{"compound": "Ag₂BaGe₂(100) slab", "space_group": "I4/mmm", "system": "d_slab = 4.6 Å", "method": "DFT-PBEsol", "γ_surf [J/m2]": 0.86}
{"compound": "InTe", "system": "neutral In vacancy in a sheet, 36-atom supercell", "method": "DFT (LDA)", "remark": "doubtful", "total spin magnetic moment of the cell [μB]": 0.002, "maximum local spin moment [μB]": 0.000}
{"compound": "Cu₂PrSi₂", "space_group": "I4/mmm", "method": "MACE-MPA-0 (machine-learned potential)", "E_f [eV/atom]": -0.59}
{"compound": "Fe₄Mo", "space_group": "I4/m", "method": "PBEsol+SOC", "net magnetic moment μ [Bohr magnetons per atom]": 1.64}
{"compound": "Al₂In₃AsSb₄(100) slab", "space_group": "I4̄m2", "system": "d_slab = 4.5 Å", "method": "DFT-HSE06", "CBM depth below vacuum [eV]": 3.89}
{"compound": "Cd₅PbS₃Se₃", "space_group": "Cm", "system": "neutral Se self-interstitial, 36-atom supercell", "method": "DFT (LDA)", "computed largest gap near EF [eV]": 0.617, "computed electronic gap between occupied and empty levels [eV]": 0.617}
{"compound": "orthorhombic perovskite TiBaO₃", "method": "DD-RSH-CAM", "computed largest gap near EF [eV]": 4.706, "computed electronic gap between occupied and empty levels [eV]": 4.706, "lab value": "TiBaO3 (P4mm): band gap = 3.3 eV (n-type)"}
{"compound": "6H-ZnS", "system": "As at the Zn position (site 2 of 3), 1/24 substitution", "method": "MS-PBEl", "total spin magnetic moment of the cell [μB]": 1, "maximum local spin moment [μB]": 0.331}